First-principles data

the (110) monoclinic Mg₂Nb₂O₇ surface in C2/m, #12 (10.4 Å thick) was studied in HSEsol, where its calculated band gap equals 4.78 eV.

Within DFT (r2SCAN), monoclinic KAlSe₂ in C2/c, #15 is found to have a calculated band gap of 3.34 eV.

Within r²SCAN+SOC, trigonal ordered YPt₂In₀.₅Al₀.₅ in P3̄m1, #164 is found to have a calculated band gap of 0.00 eV.

monoclinic Te₄O₄Se₃S in Cm, #8 was studied in HSE06+D3, where its calculated band gap equals 2.16 eV.

Within hybrid DFT (HSE06), the (11-20) surface of GdB2 in P6/mmm (4.9 Å film) is found to have a calculated band gap of 0.00 eV.

Within hybrid DFT (HSE06), the (101) tetragonal Nb₄ZnSi surface in P4/mcc, #124 (7.8 Å thick) is found to have a calculated band gap of 0.00 eV.

Within BLYP, the (110) surface of CrAs2 in Cmc21 (8.8 Å film) is found to have a calculated band gap of 0.00 eV.

The (001) surface of K2Na2ThO4 in C2/m (7.1 Å film) was studied in hybrid DFT (HSE06), where its calculated band gap equals 2.52 eV.